Relaxed structures from a DFT study of the reaction Ru(Me-amd)2(CO)2* → Ru(Me-amd)2(CO)* + CO* on Ru(0001) precovered with 5.0 H per nm²

They can include metastable forms and reference structures, such as a clean host or a free molecule. Learned potentials proposed many of the starting structures, and made any amorphous part.

A slab (H8Ru100), relaxed in rev-vdW-DF2 with the first 50 atoms held:
108
Lattice="13.5531 0 0 -6.7765 11.7373 0 0 0 27.5" pbc="T T F"
Ru 0 1.565 6
Ru 2.711 1.565 6
Ru 5.421 1.565 6
Ru 8.132 1.565 6
Ru 10.842 1.565 6
Ru -1.355 3.912 6
Ru 1.355 3.912 6
Ru 4.066 3.912 6
Ru 6.777 3.912 6
Ru 9.487 3.912 6
Ru -2.711 6.26 6
Ru 0 6.26 6
Ru 2.711 6.26 6
Ru 5.421 6.26 6
Ru 8.132 6.26 6
Ru -4.066 8.607 6
Ru -1.355 8.607 6
Ru 1.355 8.607 6
Ru 4.066 8.607 6
Ru 6.776 8.607 6
Ru -5.421 10.955 6
Ru -2.711 10.955 6
Ru 0 10.955 6
Ru 2.711 10.955 6
Ru 5.421 10.955 6
Ru 1.355 0.782 8.138
Ru 4.066 0.782 8.138
Ru 6.777 0.782 8.138
Ru 9.487 0.782 8.138
Ru 12.198 0.782 8.138
Ru 0 3.13 8.138
Ru 2.711 3.13 8.138
Ru 5.421 3.13 8.138
Ru 8.132 3.13 8.138
Ru 10.843 3.13 8.138
Ru -1.355 5.477 8.138
Ru 1.355 5.477 8.138
Ru 4.066 5.477 8.138
Ru 6.777 5.477 8.138
Ru 9.487 5.477 8.138
Ru -2.711 7.825 8.138
Ru 0 7.825 8.138
Ru 2.711 7.825 8.138
Ru 5.421 7.825 8.138
Ru 8.132 7.825 8.138
Ru -4.066 10.172 8.138
Ru -1.355 10.172 8.138
Ru 1.355 10.172 8.138
Ru 4.066 10.172 8.138
Ru 6.777 10.172 8.138
Ru 0.001 1.565 10.266
Ru 2.713 1.562 10.274
Ru 5.426 1.564 10.262
Ru 8.134 1.558 10.265
Ru 10.842 1.561 10.263
Ru -1.356 3.913 10.27
Ru 1.357 3.912 10.279
Ru 4.067 3.911 10.269
Ru 6.774 3.91 10.275
Ru 9.488 3.911 10.277
Ru -2.713 6.262 10.275
Ru 0.001 6.261 10.271
Ru 2.713 6.261 10.27
Ru 5.423 6.264 10.253
Ru 8.127 6.26 10.278
Ru -4.068 8.603 10.261
Ru -1.352 8.605 10.268
Ru 1.36 8.611 10.261
Ru 4.066 8.606 10.274
Ru 6.77 8.611 10.264
Ru -5.419 10.952 10.267
Ru -2.709 10.956 10.273
Ru 0.003 10.955 10.271
Ru 2.712 10.956 10.274
Ru 5.422 10.956 10.272
Ru 6.779 0.779 12.331
Ru 9.49 0.784 12.331
Ru 12.186 0.782 12.332
Ru 5.419 3.111 12.333
Ru 4.084 5.484 12.346
Ru 2.707 7.833 12.332
Ru 5.423 7.824 12.328
Ru 8.111 7.855 12.348
Ru -1.346 10.178 12.335
Ru 1.353 10.174 12.33
Ru 4.07 10.171 12.332
Ru 6.767 10.166 12.333
Ru 1.342 0.77 12.371
Ru 4.102 0.782 12.353
Ru -0.013 3.1 12.375
Ru 2.748 3.124 12.377
Ru 8.113 3.102 12.353
Ru 10.846 3.092 12.353
Ru -1.335 5.465 12.401
Ru 1.376 5.507 12.376
Ru 6.745 5.471 12.351
Ru 9.466 5.466 12.407
Ru -2.71 7.869 12.374
Ru 0.02 7.851 12.351
Ru -4.057 10.164 12.351
H 1.337 2.309 13.425
H -0.006 4.701 13.429
H 2.76 4.725 13.43
H 8.101 4.682 13.427
H 10.84 4.677 13.418
H -4.087 7.077 13.411
H -1.341 7.076 13.41
H -4.065 11.709 13.416
